Computed values

Co1 Ti1 (Pm-3m), under biaxial strain of +1% in the (110) plane | rev-vdW-DF2 | density of states within about 0.2 eV of the Fermi energy: 1.223 states/eV per atom | ⟨v_F⟩: 3.142 10⁵ m/s | spin polarization near E_F: 6.55 % | maximum atom-resolved spin moment: 0.671 μ_B
Al1 C1 Ta2 (P6_3/mmc), pressurized to 15 GPa | DFT (r2SCAN) | density of states within about 0.2 eV of the Fermi energy: 0.281 states/eV per atom
bcc V, under biaxial strain of +2% in the (111) plane | DFT-PBEsol | density of states within about 0.2 eV of the Fermi energy: 1.677 states/eV per atom | ⟨v_F⟩: 4.136 10⁵ m/s | total energy per atom referenced to zero strain: -0.458 meV/atom | mean in-plane stress (negative in compression): 0.274 GPa
Ba2Sr2Zn (I4/mmm), +2.25% uniaxial strain along [100], other dimensions held | DFT (r2SCAN) | density of states within about 0.2 eV of the Fermi energy: 1.187 states/eV per atom | total energy per atom referenced to zero strain: 2.035 meV/atom | applied uniaxial stress (σ > 0 for tension): 0.616 GPa
Ge1 In6 Sr2 (P-3m1) | DFT (r2SCAN) | density of states within about 0.2 eV of the Fermi energy: 0.454 states/eV per atom | shear modulus (VRH average): 17.91 GPa | polycrystalline Young's modulus (Hill): 47.11 GPa | C11: 65.67 GPa | C12: 29.72 GPa | C13: 31.83 GPa
Ir7 V1 (P-6m2) | DFT (r2SCAN) | density of states within about 0.2 eV of the Fermi energy: 0.834 states/eV per atom | shear modulus (VRH average): 169.7 GPa | polycrystalline Young's modulus (Hill): 440.3 GPa | C11: 640.0 GPa | C12: 217.7 GPa | C13: 213.9 GPa
Hf1 N1 Zr2 (Immm), under biaxial strain of +0.75% in the (001) plane | TM | density of states within about 0.2 eV of the Fermi energy: 0.528 states/eV per atom | ⟨v_F⟩: 3.771 10⁵ m/s
Mo3 Ti4 (C2/m), under biaxial strain of +3% in the (100) plane | DFT (r2SCAN) (remark: doubtful: the average over energy may be far from the value at the Fermi level itself, and can even change the other way) | density of states within about 0.2 eV of the Fermi energy: 1.264 states/eV per atom
Cu3 Ge1 (Pm-3m), +0.75% shear deformation between [001] and [110] | MS1 | density of states within about 0.2 eV of the Fermi energy: 0.300 states/eV per atom | ⟨v_F⟩: 10.13 10⁵ m/s | total energy per atom referenced to zero strain: 0.128 meV/atom | shear stress component: 0.500 GPa
Co1 Rh1 Ta4 (F-43m) | DFT (LDA) (remark: not the ground state; doubtful) | density of states within about 0.2 eV of the Fermi energy: 0.635 states/eV per atom
Mg2Y6N (Fm-3m), -2.4% biaxial strain in the (001) plane | r²SCAN+SOC | density of states within about 0.2 eV of the Fermi energy: 0.859 states/eV per atom | total energy per atom referenced to zero strain: 10.67 meV/atom | mean in-plane stress (negative in compression): -2.633 GPa
FeRuPt4Ni4 (P4mm), +1.5% biaxial strain in the (110) plane | DFT (r2SCAN) | density of states within about 0.2 eV of the Fermi energy: 0.990 states/eV per atom | spin polarization near E_F: -42.04 % | maximum atom-resolved spin moment: 3.134 μ_B
TaWV2C4 (C2/m), on the lattice of ZrWV2C4 | BEEF-vdW (remark: doubtful: the average over energy may be far from the value at the Fermi level itself, and can even change the other way) | density of states within about 0.2 eV of the Fermi energy: 0.477 states/eV per atom
In4 La3 Y1 (P4/mmm), uniaxially strained by +4.5% along [100], zero transverse strain | OFR2 | density of states within about 0.2 eV of the Fermi energy: 0.600 states/eV per atom
Li3 Pt7 (C2/m) | DFT-PBEsol | density of states within about 0.2 eV of the Fermi energy: 0.625 states/eV per atom
Cr3Ge (Fm-3m), +1% biaxial strain in the (111) plane, other dimensions held | DFT (LDA) | density of states within about 0.2 eV of the Fermi energy: 1.060 states/eV per atom | ⟨v_F⟩: 2.752 10⁵ m/s | maximum atom-resolved spin moment: 0.000 μ_B | spin polarization near E_F: -76.33 %